Computed values

Task: estimate the rev-vdW-DF2 result for the reaction SiI3OCH3* → SiI2OCH3* + I* on Si-terminated NbSi2(10-12) precovered with 11.7 O per nm² (1.53 nm² cell) (remark: the layer has a lower arrangement that the search missed; the surface itself rearranges; the layer rearranges into a higher form than its reference, and a lower one may exist; may include a further rebuilding of the surface).
Answer: breaking Si-I bond distance at the TS 2.63 angstrom, modulus of the imaginary harmonic frequency of the transition structure on a rigid slab 17 1/cm, net Bader charge of the adsorbate at the transition state -0.17 e and ZPE correction to the forward barrier -0.02 eV